DFT results

clean (100) surface of TiN, reaction [C8H17O3P]H* + RuO4 → [C8H17O3P]RuO3(OH)* at a full inhibitor layer of octylphosphonic acid (bound by OctPO3H2 → PC8H18O3* + ½ H2; 5.0 per nm²), 1.78 nm² cell; r2SCAN+rVV10 (remark: not checked against measurements; its electronic state is in doubt); reaction energy to the adsorbed products, relative to the separated reactants -4.92 eV
a-HfO2 (6.7 OH/nm²), reaction CHO2* + H2O → HCOOH + OH* at a full inhibitor layer of HCOOH (bound by HCOOH + OH* → CHO2* + H2O; 6.7 per nm²), 1.19 nm² cell; HSE06-D3(BJ)//r2SCAN+rVV10 (remark: r2SCAN+rVV10 missed its lab check on layers' densities and losses; one patch of a glass that a learned potential made); reaction energy to the adsorbed products, relative to the separated reactants -0.24 eV; reaction energy from the separated reactants to the separated products 0.40 eV; E_des of the gaseous product 0.65 eV